## triclinic Ba₆In₄AsP₇ in P1
GGA-PBEsol results
atomic volume: 29.5 A^3/atom